Simulation summary

- InGaZnO4 with an amorphous structure, O atom (neighbours Ga at 1.83 Å (which has 4 O), Zn at 2.07 Å (4 O), In at 2.18 Å (5 O); H at 2.06 Å; 2.06 Å from the defect) at interstitial H (charge 0; as H on metal; nearest metals Zn at 2.0 Å, Ga at 2.5 Å, Zn at 2.6 Å, Ga at 2.8 Å and Ga at 3.2 Å): HSE06 on r²SCAN geometries (remark: a learned potential made the glass; the structure isn't a minimum in HSE06; this form is never the stable one in HSE06) net s spin on the atom (in its PAW sphere) 0.011 electrons, net p spin on the atom (in its PAW sphere) 0.117 electrons